DFT results

digallium trisulfide (Ga2S3) (C222_1) by a fit to the RPA's screening (on r²SCAN's bands) → inverse range of the screening 1.25 Å⁻¹
SiTeS (Cc) by a fit to the RPA's screening (on r²SCAN's bands) → inverse range of the screening 1.18 Å⁻¹
Ti2RuIr2Ge2 (R3m) by a fit to the RPA's screening (on r²SCAN's bands) → inverse range of the screening 1.49 Å⁻¹
Li2Ca6Mg3ZrS12 (C2) by a fit to the RPA's screening (on r²SCAN's bands) → inverse range of the screening 1.24 Å⁻¹
Cs6Pb5InBr18 (P1) by a fit to the RPA's screening (on r²SCAN's bands) → inverse range of the screening 1.11 Å⁻¹
SrNiTeO6 (P312) by a fit to the RPA's screening (on r²SCAN's bands) → inverse range of the screening 1.35 Å⁻¹
HgZnTe2 (I-42d) by a fit to the RPA's screening (on r²SCAN's bands) → inverse range of the screening 1.15 Å⁻¹
rooseveltite (bismuth orthoarsenate) by a fit to the RPA's screening (on r²SCAN's bands) → inverse range of the screening 1.35 Å⁻¹
LiCu2PS4 (Pmn2_1) by a fit to the RPA's screening (on r²SCAN's bands) → inverse range of the screening 1.27 Å⁻¹
Sc2TeSe2 (R-3m) by a fit to the RPA's screening (on r²SCAN's bands) → inverse range of the screening 1.23 Å⁻¹
Tm2(CN2)3 (R-3c) by a fit to the RPA's screening (on r²SCAN's bands) → inverse range of the screening 1.26 Å⁻¹
BaPbS2 (Amm2) by a fit to the RPA's screening (on r²SCAN's bands) → inverse range of the screening 1.20 Å⁻¹
LiGaS2 (Pna21) by a fit to the RPA's screening (on r²SCAN's bands) → inverse range of the screening 1.22 Å⁻¹
GeSiB5 (P21/c) by a fit to the RPA's screening (on r²SCAN's bands) → inverse range of the screening 1.37 Å⁻¹
Hg4Cd5ZnTe2S8 (C2) by a fit to the RPA's screening (on r²SCAN's bands) → inverse range of the screening 1.19 Å⁻¹
Cd2SnSiAs4 (I-4) by a fit to the RPA's screening (on r²SCAN's bands) → inverse range of the screening 1.18 Å⁻¹